formula, case, theory, remark, r(F-Al) [Å], F(surface)-W(adsorbate) bond distance [Å]
AlN(0001) with 3/4 ML of F (1 ML = one per top-layer Al atom), "surface F atom (bonded to Al, and to W of the adsorbate; level with the adsorbate-free surface's top heavy atom) beside intact adsorbed WF6, coverage = 1.00/nm2", r2SCAN+rVV10, the slab has an unscreened polarization field; a bond of the surface opens, 1.81, 2.07